First-principles data

C3H4N4 in P-1 / r²SCAN+rVV10 / first-order pressure coefficient of the electronic gap: -89.9 meV/GPa / calculated dE_g/d ln V: 1.38 eV / calculated derivative of the smallest direct gap with respect to ln V: 1.38 eV / modulus of hydrostatic compression: 15.3 GPa
intermetallic SrIr in Cmcm, orthorhombic / r2SCAN meta-GGA / imaginary dielectric function ε2 (interband only) at 3 eV: 12 / imaginary dielectric function ε2 (interband only) at 5 eV: 6.0
Rb2SnTe5 in I4/mcm / r²SCAN+rVV10 / average net Bader charge per Rb atom: 0.78 e / average net Bader charge per Sn atom: 0.79 e / average net Bader charge per Te atom: -0.47 e
intermetallic MnRuPtAl in F4̄3m, cubic / r2SCAN meta-GGA / formation enthalpy: -0.72 eV/atom
LaCo2Cu in R-3m / r2SCAN meta-GGA / plasma energy ħω_p: 3.27 eV / rms electron group velocity at EF: 3.09 ×10⁵ m/s / ρ0 × λ: 16.1 ×10⁻¹⁶ Ω m² / smallest intraband plasma frequency: 2.51 eV / largest principal value of ωp: 3.59 eV / product of resistivity and electron mean free path along the most favourable axis: 14.5 ×10⁻¹⁶ Ω m²
strontium iron iridium oxide (Sr₃Fe₂IrO₉) in P3̄m1, trigonal / r²SCAN+U / magnitude of ms(Fe) with SOC: 3.82 μB / magnitude of ms(Ir) with SOC: 1.12 μB
potassium silver magnesium chloride (KAgMgCl₆) in C2, monoclinic / r²SCAN+rVV10 / average net Bader charge per K atom: 0.88 e / average net Bader charge per Ag atom: 0.95 e / average net Bader charge per Mg atom: 1.74 e / average net Bader charge per Cl atom: -0.59 e
zirconium gallium telluride (Zr₂GaTe) in Cmcm, orthorhombic / r²SCAN+rVV10 / DOS at EF: 0.36 per eV per atom